Crystal & Symmetry & Functional & ΔE$_f$ [eV atom⁻¹] \\
\hline
V$_2$WO$_8$ & Cm & r2SCAN+rVV10 & -2.42 \\
ordered NaSn$_{0.5}$Ge$_{0.5}$I$_{1.5}$Br$_{1.5}$ & P2$_1$/m & r2SCAN+rVV10 & -0.96 \\
SrCa$_2$Hf$_2$O$_7$ & Cmc2$_1$ & DFT-HSE06 & -3.37 \\
yttrium niobate (YNbO$_4$) & I4$_1$/amd & DFT-HSE06 & -3.20 \\
CuBe$_2$BS$_4$ & I$\bar{4}$2m & r2SCAN+rVV10 & -0.85 \\
FeGeSi & Cmce & DFT-r2SCAN & 0.00 \\
Ba$_3$LaAlSiO$_8$ & Pc & DFT-r2SCAN & -3.31 \\
Nb$_3$N$_4$ & Pm$\bar{3}$m & DFT-r2SCAN & -1.08 \\